Computed values

crystal & space group & case & theory & remark & result \\
\hline
Sr$_7$Hf(BO$_3$)$_6$ & R$\bar{3}$ & hafnium-site niobium & r²SCAN with HSE06 band edges & - & ZPL position for hole capture by a center of charge 0 3.51 eV; d$_{FC}$ (hole capture, initial charge state 0) 1.28 eV; average phonon energy ⟨ħω⟩ for hole trapping at a defect of charge 0 84 meV; luminescence peak if a centre of charge 0 captures a hole radiatively 2.23 eV; 300 K emission peak width (FWHM) for capture of a VBM hole by the 0 charge state 0.80 eV \\
zinc-blende GeSi & F-43m & Mg on Si's site & HSE06 hybrid DFT & further charges may be stable & ZPL position for hole capture by a center of charge -2 0.70 eV; d$_{FC}$ (hole capture, initial charge state -2) 0.15 eV; average phonon energy ⟨ħω⟩ for hole trapping at a defect of charge -2 35 meV; luminescence peak if a centre of charge -2 captures a hole radiatively 0.55 eV; 300 K emission peak width (FWHM) for capture of a VBM hole by the -2 charge state 0.22 eV \\
Cu$_3$VTe$_3$S & R3m & copper-site promethium & r²SCAN with HSE06 band edges & further charges may be stable & zero-phonon line for electron capture in charge state +1 0.53 eV; Franck–Condon relaxation energy on electron trapping by the +1 charge state 0.06 eV; luminescence band maximum for radiative capture of an electron by the defect with charge +1 0.46 eV; FWHM at room temperature of the luminescence from electron capture by a centre of charge +1 0.14 eV \\
α-Hf(HPO$_4$)$_2$·H$_2$O & - & missing hydrogen atom, at (0.33, 0.77, 0.33) on a 4e lattice site & r²SCAN+rVV10 with HSE06 band edges & - & zero-phonon line for electron capture in charge state 0 5.34 eV; Franck–Condon relaxation energy on electron trapping by the 0 charge state 1.53 eV; average phonon energy for electron capture in charge state 0 113 meV; classical barrier height E$_b$ for radiationless electron capture at defect charge 0 2.37 eV; luminescence band maximum for radiative capture of an electron by the defect with charge 0 3.81 eV; FWHM at room temperature of the luminescence from electron capture by a centre of charge 0 0.99 eV \\
Zr$_3$O$_3$N$_2$ & Cmcm & zirconium-site niobium, Wyck. 8f, x/a = 0, y/b = 0.14, z/c = 0.56 & r²SCAN with HSE06 band edges & further charges may be stable & ZPL position for hole capture by a center of charge 0 3.36 eV; d$_{FC}$ (hole capture, initial charge state 0) 0.62 eV; average phonon energy ⟨ħω⟩ for hole trapping at a defect of charge 0 83 meV; lower bound on the HR factor for hole capture at charge 0 7.4; classical hole capture barrier from the configuration coordinate diagram (initial charge 0) 3.02 eV; luminescence peak if a centre of charge 0 captures a hole radiatively 2.74 eV \\
norsethite BaMg(CO$_3$)$_2$ & R$\bar{3}$c & magnesium-site vanadium & r²SCAN with HSE06 band edges & - & ZPL position for hole capture by a center of charge 0 3.33 eV \\
M-YTaO4 & C2/c & W on Ta's site & r²SCAN with HSE06 band edges & further charges may be stable & ZPL position for hole capture by a center of charge 0 4.02 eV; d$_{FC}$ (hole capture, initial charge state 0) 0.96 eV; average phonon energy ⟨ħω⟩ for hole trapping at a defect of charge 0 84 meV; lower bound on the HR factor for hole capture at charge 0 11.4; classical hole capture barrier from the configuration coordinate diagram (initial charge 0) 2.45 eV; luminescence peak if a centre of charge 0 captures a hole radiatively 3.06 eV \\
ordered Ba$_{1.5}$Sr$_{1.5}$SbN & P6$_3$/mmc & strontium-site manganese & r²SCAN+rVV10 with HSE06 band edges & further charges may be stable & zero-phonon line for electron capture in charge state +1 1.13 eV; Franck–Condon relaxation energy on electron trapping by the +1 charge state 0.60 eV; average phonon energy for electron capture in charge state +1 34 meV; classical barrier height E$_b$ for radiationless electron capture at defect charge +1 0.12 eV; luminescence band maximum for radiative capture of an electron by the defect with charge +1 0.54 eV; FWHM at room temperature of the luminescence from electron capture by a centre of charge +1 0.44 eV \\
ordered Hf$_{0.5}$Ti$_{0.5}$O$_2$ & P$\bar{1}$ & hafnium-site vanadium & r²SCAN with HSE06 band edges & further charges may be stable & ZPL position for hole capture by a center of charge 0 2.52 eV; d$_{FC}$ (hole capture, initial charge state 0) 0.97 eV; average phonon energy ⟨ħω⟩ for hole trapping at a defect of charge 0 64 meV; lower bound on the HR factor for hole capture at charge 0 15.1; classical hole capture barrier from the configuration coordinate diagram (initial charge 0) 0.62 eV; luminescence peak if a centre of charge 0 captures a hole radiatively 1.55 eV \\
B2AsP & P-4m2 & interstitial B & r²SCAN with HSE06 band edges & further charges may be stable & zero-phonon line for electron capture in charge state +1 1.10 eV; Franck–Condon relaxation energy on electron trapping by the +1 charge state 0.79 eV \\